DFT results

crystal; symmetry; system; method; volume [Å³ per atom]
PdPtZr₆; Pm-3; -; PBEsol; 19.6
K3SeH; Pm-3m; -; rSCAN; 26.9
VNbB₈; C2/m; -; HISS; 8.3
GaMg₃La₄; R-3m; 1 GPa; PBEsol; 27.8